* hydroxylated α-cristobalite SiO2(101) with 4.9 single silanols per nm², reaction O-Sn(NMe2)3* → O-SnH(NMe2)2* + MeN=CH2 (β-hydride elimination; following O-H* + Sn(NMe2)4 → O-Sn(NMe2)3* + HNMe2; the grafted Sn is bonded to one O of the surface), 1.63 nm² supercell: transition-state theory on r2SCAN+rVV10 (remark: not checked against measurements) log10(k/s⁻¹) at 100 °C -14.1, log10(k/s⁻¹) at 200 °C -8.4, log10(k/s⁻¹) at 300 °C -4.6, log10(k/s⁻¹) at 400 °C -2.0
* clean silicon (001) 2×1 surface with SB steps of the rebonded type, reaction AsH2C(CH3)3(g) → AsHC(CH3)3* + H* (dissociative adsorption) at two neighbouring rebonded atoms at a step's foot (bare Si and bare Si), 4.73 nm² supercell: transition-state theory on HSE06-D3(BJ)//r2SCAN+rVV10 (remark: r2SCAN+rVV10 missed its lab check on barriers; other bonds change too; the steps were kept buckled, though a level form with spins is lower in some methods) log10 of the rate coefficient in s⁻¹ for crossing the barrier out of the adsorbed state at 400 °C 11.0, log10 of the rate coefficient in s⁻¹ for crossing the barrier out of the adsorbed state at 600 °C 11.4, log10 of the rate coefficient in s⁻¹ for crossing the barrier out of the adsorbed state at 800 °C 11.6, log10 of the rate coefficient in s⁻¹ for crossing the barrier out of the adsorbed state at 1000 °C 11.8
* Si(001)-(2×1):H, reaction SiCl2(g) + H* → SiHCl2* (insertion in a surface bond) at a surface Ge atom next to Si, 2.36 nm² supercell: transition-state theory on r2SCAN+rVV10 (remark: not checked against measurements) log10 of the rate coefficient in s⁻¹ for crossing the barrier out of the adsorbed state at 800 °C 9.9, log10 of the rate coefficient in s⁻¹ for crossing the barrier out of the adsorbed state at 1000 °C 10.3